{"formula": "HfZrBr4Cl4", "sg": "P2", "xc": "PBE0", "calculated smallest direct gap [eV]": 4.803}